Within HSE06, the (11-20) surface of MgAgCl3 (space group R-3) (13.0 Å film) is found to have a conduction band minimum below the vacuum level of 3.54 eV.
A (112̄0)-oriented surface of hexagonal Ba₂Ag₂AsSb (space group P6̄m2) (7.0 Å slab) was studied in SG4, where its conduction band minimum below the vacuum level equals 3.49 eV.